First-principles data

Calculations on Y2Sc3AgSe8 (R3m) with HSE06 yield a lowest optical-branch frequency at the BZ center (negative for an imaginary mode) of 57.21 1/cm.
Calculations on AgInSTe (Cc) with PBEsol yield a lowest optical-branch frequency at the BZ center (negative for an imaginary mode) of 30.94 1/cm.